crystal	system	theory	remark	¹⁷O QCC (C_Q) [MHz]
amorphous InGaZnO4 generated with a cooling rate of 270 K/ps	O atom (bonded to 1 In and 2 Ga; 3.27 Å from the defect) at an O vacancy (charge 0; the missing O was bonded to 2 In and 2 Zn; nearest metals Zn at 1.5 Å, Zn at 1.9 Å, In at 1.9 Å, In at 2.4 Å and Ga at 3.5 Å)	LAK on r²SCAN geometries	such values missed their lab check; a learned potential made the glass	4.02